Calculated properties

## hexagonal Co2Ge (P63/mmc)
HSE12 results
density of states N(E) averaged over approximately EF ± 0.2 eV: 0.413 states/eV per atom

## tetragonal RbN₃ (rubidium azide) (#123)
GGA-PBEsol results
static εr: 6.4

## tetragonal Zn₂NiCo (#123)
GGA-PBEsol results
atomic volume: 11.5 Å³ per atom

## trigonal PbSrTeO₆ (#149), +3% [0001]/[11-20] shear strain
r²SCAN results
lowest zone-center optical phonon frequency (negative if imaginary): 88.17 cm-1
orientationally averaged electronic relative permittivity εr,∞: 3.625
polarization-averaged long-wavelength refractive index: 1.904